Calculated properties

compound	system	theory	remark	highest zone-center phonon [cm⁻¹]
TiAl3-type Pd3V	+1% biaxial strain in the (001) plane	MEAM (force field)	without LO-TO splitting	271